Task: estimate the PBEsol result for a neutral Sb vacancy (site 2 of 7) in Ga4Al3Sb7 (Cm) (42-atom cell, from the pure elements) (remark: doubtful).
Answer: formation energy 2.87 eV

Task: estimate the PBE result for a neutral Ta vacancy in TaSi3C4 (P3m1) (32-atom cell) (remark: doubtful).
Answer: density of states N(E) averaged over approximately E<sub>F</sub> ± 0.4 eV 0.158 states/eV per atom

Q: What does r2SCAN give for SnPb<sub>2</sub>SiCGe<sub>3</sub> (Amm2)?
A: The density of states N(E) averaged over approximately E<sub>F</sub> ± 0.4 eV is 0.132 states/eV per atom and the mixing energy relative to SnSi<sub>3</sub>CGe<sub>3</sub> and SnPb<sub>3</sub>CGe<sub>3</sub> in the Amm2 structure is 7.841 meV atom⁻¹.

Task: estimate the MACE-MPA-0+D3(BJ) (machine-learned potential) result for HfZr<sub>2</sub>TiS<sub>4</sub>O<sub>4</sub> (C2) (remark: doubtful: the cell and its end members may not have kept one structure).
Answer: mixing energy relative to HfZr<sub>2</sub>TiO<sub>8</sub> and HfZr<sub>2</sub>TiS<sub>8</sub> in the C222 structure 160.1 meV atom⁻¹

Q: What does MACE-MPA-0 (machine-learned potential) give for Cs<sub>3</sub>AgO (P6<sub>3</sub>/mmc)?
A: The V/N is 41.7 Å³ per atom.

Q: What does SCAN give for a (0001)-oriented α-quartz GeO<sub>2</sub> surface (P3<sub>2</sub>21) (film thickness 9.5 Å)?
A: The electron affinity (EA) is 4.57 eV.

Task: estimate the PET-OMAD-S (machine-learned potential) result for a (11-20)-oriented MgZn<sub>3</sub>O<sub>4</sub> surface (P3m1) (film thickness 6.5 Å).
Answer: surface formation energy 1.14 J/m2

Task: estimate the PET-OMat-S (machine-learned potential) result for a neutral I monovacancy (V<sub>I</sub>) in a sheet of MgI<sub>2</sub> (I-rich environment, 36 atoms per supercell).
Answer: formation energy 2.37 eV

Measurements on Ni3Fe (Pm-3m) find a C11 of 246 GPa (298 K), a C12 of 148 GPa (298 K) and a C44 of 124 GPa (298 K).
Task: estimate the EAM (force field) result for L12 Ni3Fe (Pm-3m).
Answer: Hill shear modulus 69.88 GPa, Hill Young's modulus E<sub>H</sub> 182.9 GPa, C<sub>11</sub> 202.0 GPa, C<sub>12</sub> 137.7 GPa, C<sub>44</sub> 116.8 GPa and Poisson's ratio (Hill) 0.308

Task: estimate the LDA result for a (001)-cut slab of VW<sub>2</sub> (roughly 13 Å in thickness, a {110} face of the cubic parent, outermost tungsten substituted with rhenium).
Answer: density of states N(E) averaged over approximately E<sub>F</sub> ± 0.2 eV 0.590 states/eV per atom

Q: What does LDA give for a (10-11)-cut slab of Ti<sub>2</sub>O (slab thickness of about 11 Å)?
A: The electron work function is 3.78 eV.

Task: estimate the PBE result for CdHgTe2 (P-4m2).
Answer: a-axis length 4.707 Å and unit-cell parameter c 6.631 Å

Q: What does PBE+D3(BJ) give for a substitutional Hg impurity at the Al site (Hg<sub>Al</sub>) (next to 2 P and 2 Sb) in Al<sub>3</sub>PSb<sub>2</sub> (Cm) (site fraction 1/15) (remark: doubtful: it includes the strain energy of another functional's geometry)?
A: The ΔE<sub>sub</sub> is 0.69 eV.

Q: What does LDA give for a (11-20) film of TlPb (about 10 Å thick ({110} on the underlying cubic axes), with Sn for the outermost Pb)?
A: The density of states N(E) averaged over approximately E<sub>F</sub> ± 0.2 eV is 0.442 states/eV per atom.

Q: What does PBE give for a substitutional Sn impurity at the Hf site (Sn<sub>Hf</sub>) (next to 4 C and 2 N) in Hf<sub>4</sub>C<sub>3</sub>N (Pm-3m) (site fraction 1/16)?
A: The density of states N(E) averaged over approximately E<sub>F</sub> ± 0.4 eV is 0.196 states/eV per atom.

Task: estimate the LAK result for BaPbTi2O6 (I4mm) (remark: doubtful: it includes the strain energy of another functional's geometry).
Answer: formation energy per atom -3.05 eV atom⁻¹

Q: What does RPBE give for a (110)-oriented B2 CaCd surface (film thickness 13.3 Å) (remark: doubtful)?
A: The density of states N(E) averaged over approximately E<sub>F</sub> ± 0.2 eV is 0.613 states/eV per atom.

Q: What does LDA give for the (100) surface of MgZn4S5 (Imm2) (3.8 Å film)?
A: The electron affinity (EA) is 3.16 eV.

Task: estimate the PBEsol result for a neutral Li interstitial (Li<sub>i</sub>) in Al<sub>7</sub>Te<sub>10</sub> (R32) (Te-rich environment, 34 atoms per supercell).
Answer: formation energy -0.67 eV

Task: estimate the PBEsol+D3(BJ) result for the (100) surface of MgPbO2 (P4/nmm) (4.8 Å film).
Answer: electron work function 4.05 eV

Q: What does PBE+D3(BJ) give for the (11-20) surface of GeSi2C2Sn (P3m1) (7.1 Å film)?
A: The electron affinity (EA) is 4.19 eV.

Task: estimate the MACE-MPA-0 (machine-learned potential) result for a two-dimensional crystal of Sn<sub>3</sub>PbO<sub>4</sub>.
Answer: formation energy per atom -1.35 eV atom⁻¹

Q: What does PBEsol give for a two-dimensional crystal of PtAsBr (P3m1) (layer count 3) (remark: doubtful)?
A: The valence band maximum below the vacuum level is 4.23 eV.

Q: What does PBE give for a substitutional K impurity at the Sr site (K<sub>Sr</sub>) in SrCeO<sub>3</sub> (P3m1) (site fraction 1/6) (remark: doubtful)?
A: The total spin magnetic moment of the cell is 0.379 Bohr magnetons and the maximum local spin moment is 0.047 Bohr magnetons.

Q: What does r2SCAN give for a (010)-oriented Sn<sub>2</sub>Ge<sub>2</sub>C surface (Cm) (film thickness 5.9 Å)?
A: The electron affinity (EA) is 4.03 eV.

Task: estimate the PBEsol result for Mg<sub>2</sub>ZnO<sub>3</sub> (P-3m1) (+3% biaxial strain in the (0001) plane ({111} of the parent cubic lattice)).
Answer: a-axis length 3.086 Å and unit-cell parameter c 7.193 Å

Task: estimate the PBEsol result for Pb<sub>3</sub>CdS<sub>2</sub>Te<sub>2</sub> (C2/m).
Answer: V/N 27.8 Å³ per atom

Q: What does rVV10 give for α-ZrSi?
A: The density of states N(E) averaged over approximately E<sub>F</sub> ± 0.2 eV is 0.257 states/eV per atom.

Task: estimate the revPBE result for a (11-20)-oriented CoRhAl surface (P3m1) (film thickness 4.0 Å) (remark: doubtful: it includes the strain energy of another functional's geometry).
Answer: surface formation energy 1.73 J/m2

Experiment gives La4Si3O12 (hexagonal, P63/m) a density of 5.31 g/cm³.
Task: estimate the r2SCAN result for La4Si3O12 (R-3m).
Answer: volumetric mass density 6.697 g/cc, mean nearest-neighbour distance 1.912 Å, a-axis length 5.265 Å, unit-cell parameter c 25.78 Å and average distance from Si to its 6 nearest neighbors 1.832 Å

Q: What does LDA give for a (010)-oriented M'-YTaO<sub>4</sub> surface (P2/c) (film thickness 5.5 Å) (remark: doubtful: it includes the strain energy of another functional's geometry)?
A: The surface formation energy is 0.95 J/m2.

Task: estimate the PBEsol result for a (010)-oriented monoclinic NaOH surface (film thickness 6.7 Å).
Answer: valence band maximum below the vacuum level 4.14 eV